- RuCo2PdSi8 in Pmmm: r²SCAN density of states within about 0.4 eV of the Fermi level 0.283 states/eV per atom